crystal & case & method & remark & log10 of the reactive sticking probability at 300 °C, assuming no blocking by the layer \\
\hline
reaction Mo(CH2CHCH2)Cp(CO)2* → Mo(CH2CHCH2)(CO)2* + (Cp)* on Mo(321) precovered with 10.8 H per nm² & 1.67 nm² cell & harmonic transition-state theory on optB88-vdW//rev-vdW-DF2 & the same calculation in rev-vdW-DF2 missed its lab check on clean surfaces' barriers; the barrier may be too high, as the path starts above the reactants' lowest state; may be too fast, as any rise to the separated fragments isn't counted & 0.0 \\
the reaction chd* → cyclo[CH2CHCHCHCHCH]* + H* on Ir(111) precovered with 1.9 (Cp) per nm² & 1.61 nm² cell, chd: 1,3-cyclohexadiene & harmonic transition-state theory on optB88-vdW//rev-vdW-DF2 & the same calculation in rev-vdW-DF2 missed its lab check on clean surfaces' barriers; the layer has a lower arrangement that the search missed; any barrier to entering the layer is left out; may be too fast, as any rise to the separated fragments isn't counted & 0.0 \\